Crystal	Case	Theory	Remark	Result
amorphous InGaZnO_x (In/Ga/Zn molar ratio 2/1/3)	Zn atom (bonded to 4 O; 2.70 Å from the defect) at interstitial H (charge -1; as a hydroxyl; nearest metals Ga at 2.4 Å, Zn at 2.5 Å, Zn at 2.5 Å, In at 2.5 Å and Zn at 2.6 Å)	HSE06 on r2SCAN geometries	such values missed their lab check; a learned potential made the glass; it may ionize in a larger cell; metals trap two of the electrons, and in HSE06 such forms are almost never as stable as charge +1; includes a lasting rearrangement of the glass	⁶⁷Zn C_Q 19.5 MHz
cleavage of the Si–O bond by aqueous H$_{2}$PO$_{4}$⁻ in the Si(OSiH$_{3}$)$_{2}$(OH)-OSiH$_{3}$ cluster model of SiO$_{2}$	1 M etchant, 3 more waters treated explicitly, associative channel	ωB97M-V/C-PCM//B3LYP-D4	this method missed its lab check	overall free-energy barrier ΔG‡ (25 °C, largest climb from the reactants or any earlier minimum) 53.3 kJ mol⁻¹; log10 of the reaction rate per bond in 1/s from the Eyring equation at 25 °C with 1 M etchant 3.4